According to linear response in PBEsol, YRh6Si4 (P-6m2, #187) has an electron-phonon coupling constant λ of 0.24.
According to linear response in PBEsol, PdAgH2 (R-3m, #166) has an electron-phonon coupling constant λ of 0.45.
According to linear response in PBEsol, Sc2TcIn (P4/mmm, #123) has an electron-phonon coupling constant λ of 0.70.
At the linear response in PBEsol level, La2SeI (R-3m, #166) shows an electron-phonon coupling constant λ of 0.56.
According to linear response in r²SCAN, Zr6RuBiSe (P-6, #174) has an electron-phonon coupling constant λ of 0.61.
According to linear response in PBEsol, CuIn (P6/mmm, #191) has an electron-phonon coupling constant λ of 0.33.
According to linear response in PBEsol, PdSbTe (P213, #198) has an electron-phonon coupling constant λ of 0.35.
According to linear response in PBEsol, YIr4Cd (F-43m, #216) has an electron-phonon coupling constant λ of 2.40.
At the linear response in PBEsol level, TiMo2C2 (P-3m1, #164) shows an electron-phonon coupling constant λ of 0.38.
According to linear response in PBEsol, RaAgAu (P63/mmc) has an electron-phonon coupling constant λ of 0.23.
According to linear response in PBEsol, KHg2 (Imma, #74) has an electron-phonon coupling constant λ of 0.80.
According to linear response in PBEsol, Nb6CO2 (P-31m, #162) has an electron-phonon coupling constant λ of 0.65.